DFT results

t-zirconia(100) surface, 21.7 Å thin film by DFT-r2SCAN -> electron affinity 2.0 eV [experiment: ZrO2 (phase not stated): electron affinity = 2.5 eV]
MnZnPCl (space group R3m) by PBE+D3(BJ) (remark: not the ground state) -> lattice constant a 3.968 Å, lattice constant c 19.53 Å, density 3.494 g/cm³, mean distance to the nearest neighbour 2.353 Å, mean spacing of the layers 6.509 Å
orthorhombic Si3Ge (space group Imm2, orthorhombic) by BLYP (remark: doubtful: it includes the strain energy of another functional's geometry) -> energy of formation 0.0 eV per atom
ε-FeSi-type nickel monosilicide by DFT-PBE -> lattice constant a 4.519 Å, density 6.244 g/cm³, mean distance to the nearest neighbour 2.367 Å, shortest distance between two atoms 2.367 Å [experiment: NiSi (Pnma): density = 5.927 g/cm³ (X-ray)]